formula & space group & theory & remark & result & observed \\
\hline
LiAgCrF6 & P-31c & PBE+U & - & largest atomic spin magnetic moment 2.880 μB & - \\
Pb2HfSnO6 & R3m & MACE-MPA-0 (machine-learned potential) & without LO-TO splitting & maximum zone-center phonon frequency (no LO-TO splitting) 731 1/cm & - \\
titanium chromium nitride (Ti4CrN5) & I4/m, No. 87 & PBEsol & - & calculated band gap Eg 0.0 eV & - \\
rock-salt indium nitride & Fm-3m, No. 225 & GFN1-xTB (tight binding) & - & Debye temperature (elastic) 426.1 K & InN (P63mc): Debye temperature = 660 K (298 K) \\